First-principles data

According to transition-state theory on rev-vdW-DF2//r2SCAN+rVV10 (no better than guessing on published processes), the initial uptake of SiCl4 with no inhibitor on bare Si(100), with buckled dimers (p(2×2)) versus amorphous Si3N4 with 4.3 NH2 and 4.3 NH per nm² (precursor at 10 Pa) (remark: this method missed its lab check on sticking probabilities; first steps on ideal surfaces, not a film's selectivity; one patch of a glass that a learned potential made; the slab has a lower form; this approach missed its lab check on selectivity; uptake on bare Si may be too low) has a log10 of the uptake-rate selectivity for bare Si over Si₃N₄ at 400 °C of -0.9 and a log10 of the uptake-rate selectivity for bare Si over Si₃N₄ at 500 °C of -0.9.